DFT results

When Pb3SnSe3Te [R3m] (-3% biaxial strain in the (0001) plane, other dimensions held) is calculated with DFT-r2SCAN, the strain energy is 20.05 meV/atom and the mean in-plane stress (negative in compression) is -3.743 GPa.
When AuInNiSn [No. 156] is calculated with DFT-r2SCAN, the lattice parameter a is 4.152 Å, the cell length c is 5.237 Å, the ρ_calc is 10.39 g/cm3, the avg. NN distance rNN is 2.625 Å, the shortest bond length from In to its first coordination sphere is 2.659 Å and the maximum distance from In to its first-shell neighbors is 2.815 Å.
When MgLaPd2 [P4/mmm] is calculated with DFT-PBEsol, the basal-plane ρλ is 14.55 10⁻¹⁶ Ω m², the ρ0 × λ (∥ c) is 9.943 10⁻¹⁶ Ω m², the Voigt-Reuss-Hill Poisson ratio ν_VRH is 0.369, the aggregate compressional wave velocity VP is 3.840 km/s, the speed of sound (shear waves, polycrystal) is 1.747 km/s and the ΘD (elastic) is 217.4 K.
We ran DFT-r2SCAN on Cd3S4Te2Zn3 [No. 156] and found that its lattice parameter a is 4.159 Å, its cell length c is 20.34 Å, its ρ_calc is 4.997 g/cm3 and its avg. NN distance rNN is 2.443 Å.
When AsRhSe [No. 198] is calculated with DFT-HSE06, the ρ_calc is 8.175 g/cm3, the avg. NN distance rNN is 2.428 Å, the lattice parameter a is 5.931 Å and the average bond length from Se to its 4 closest atoms is 2.476 Å. When AsRhSe (pyrite-type derivative) is measured, the density is 8.16 g/cm³ (298 K, X-ray density).
When AgCoCu3 [No. 160] is calculated with MACE-MPA-0 (machine-learned potential), the elastic modulus C44 is 39.29 GPa, the Voigt-Reuss-Hill Poisson ratio ν_VRH is 0.337, the aggregate compressional wave velocity VP is 4.607 km/s, the speed of sound (shear waves, polycrystal) is 2.285 km/s and the ΘD (elastic) is 323.3 K.
We ran MACE-MPA-0 (machine-learned potential) on TiV3C2P2 [P3m1] (remark: without LO-TO splitting) and found that its highest optical phonon frequency at Γ is 524 cm^-1.
We ran DFT-PBEsol on AgBr3Mg [No. 148] and found that its formation energy is -1.13 eV atom⁻¹.
We ran HISS on Co3Ni [Pm-3m] (at 1.5 GPa) and found that its lowest zone-centre optic mode frequency (negative when imaginary) is 167.0 cm^-1.
When Ba4Cu2PSb3 [No. 8] is calculated with DFT-r2SCAN (remark: without LO-TO splitting), the highest optical phonon frequency at Γ is 266 cm^-1.
When Cd2Se3Zn [No. 119] (at a pressure of 6 GPa) is calculated with Stillinger-Weber (force field), the volume is 23.7 Å^3/atom.
When Co2P2Ta [No. 164] (keeping the ZrCo2P2 lattice) is calculated with DFT-r2SCAN, the density of states N(E) averaged over approximately EF ± 0.2 eV is 0.550 states/eV per atom, the direction-averaged Drude plasma frequency is 3.919 eV, the Drude ħω_p (ab-plane component) is 3.683 eV, the Drude ħω_p (c-axis component) is 4.354 eV, the orientation-averaged ρλ product is 13.53 10⁻¹⁶ Ω m² and the basal-plane ρλ is 14.75 10⁻¹⁶ Ω m².